1. AlGa3PAs3 (space group Pmm2), uniaxial strain ∥ [010]: -0.75%: r2SCAN unit-cell edge length a 3.976 Å, b-axis lattice constant 3.946 Å, unit cell dimension c 11.25 Å, mass density 4.629 g cm⁻³, mean nearest-neighbour (NN) spacing 2.420 Å, minimum distance from As to its nearest neighbors 2.438 Å